DFT results

BEEF-vdW gives Ru<sub>3</sub>Al<sub>3</sub>Ti<sub>2</sub> [R-3m, #166] a ΔE<sub>f</sub> of -0.41 eV atom⁻¹. GGA-PBEsol gives VRh2 [I4/mmm] a volume per atom of 13.3 Å^3/atom. GW (G0W0 from r2SCAN) predicts that SnPb<sub>4</sub>Se<sub>2</sub>Te<sub>3</sub> [R-3m, #166] (+1.5% biaxial strain in the (0001) plane) has a computed lowest direct bandgap of 0.701 eV. PET-OMat-S (machine-learned potential) gives Be<sub>3</sub>MgS<sub>3</sub>Se [Pmm2, #25] a ΔE<sub>f</sub> of -1.04 eV atom⁻¹.